Formula & Space group & Case & Functional & Result \\
\hline
ScFeAl & Cmcm & - & r²SCAN & atomic volume 16.2 A^3/atom \\
MnCrTi(PO4)3 & R3c & - & r²SCAN+U & r2SCAN+U BTE phonon MFP at 50% thermal conductivity accumulation at 300 K 33.1 nm; four-phonon contribution to the total scattering rate of heat-carrying phonons at 300 K (BTE, r2SCAN+U) 19.0 % \\
CuGeO$_{3}$ & No. 14 & - & r²SCAN+U & elastic shear modulus 74 GPa; modulus of elasticity in tension 194 GPa \\
Ta$_{8}$Ir & No. 148 & (21-31) surface & r²SCAN+rVV10 & surface formation energy 3.25 J m-2 \\
FeB-type ZrGe & - & - & r²SCAN, from the Fermi surface & ⟨ħω_p⟩ 2.35 eV \\
CuIn$_{2}$Se$_{3}$I & No. 8 & - & HSE06 with spin-orbit coupling & n-region electron density-of-states mass m$_{de}$ 0.21 m0; calculated minimum direct gap minus fundamental gap 0.00 eV \\
K$_{6}$Co$_{2}$O$_{7}$ & No. 14 & - & r²SCAN+U & ρ$_{calc}$ 2.84 g/cm³; energy above the convex hull of competing phases -14 meV/atom \\
wurtzite-derived Zn$_{2}$SbN$_{3}$ & No. 36 & v$_{N}$[0] & r²SCAN with the RPA's correction & RPA-corrected E$_{vac}$ (most electronegative element) 0.16 eV \\
Ni$_{2}$PdSi & No. 63 & - & r²SCAN & B$_{0}$ 201 GPa \\
Ti$_{4}$Al$_{3}$ & No. 191 & (21-30) surface & r²SCAN & vacuum work function 4.00 eV \\
Ca$_{9}$Pb$_{3}$O$_{2}$ & No. 164 & - & r²SCAN & formation energy per atom -1.40 eV per atom \\
RhPt$_{3}$ & No. 139 & - & OFR2 & net magnetization 0.00 Bohr magnetons per atom \\